crystal & functional & remark & Em(Au_Rh–V_Rh) along [1-10] [eV] & Em(Au_Rh–V_Rh) along [33-2] [eV] \\
\hline
Au grain-boundary diffusion in the Σ = 11 (113)[1-10] symmetric tilt GB of FCC Rh & RPBE & the same calculation in r2SCAN missed its lab check & 1.11 & 1.85 \\